Q: What does r2SCAN meta-GGA give for a two-dimensional crystal of monoclinic TiMo4S8Se2 (space group Cm, no. 8) (2-layer stack)?
A: The DOS near EF (about ±0.2 eV) is 0.294 states/eV per atom.

Task: estimate the r2SCAN meta-GGA result for substitutional tin on the indium site in monoclinic Pd2InO4 (space group C2/c, no. 15) (substituted fraction x = 1/4).
Answer: a-axis length 7.969 angstrom, lattice constant b 9.939 angstrom, cell parameter along the c axis 5.638 angstrom, average distance from the dopant site to its 8 nearest neighbors 2.264 angstrom and relative change in mean atomic volume -0.507 %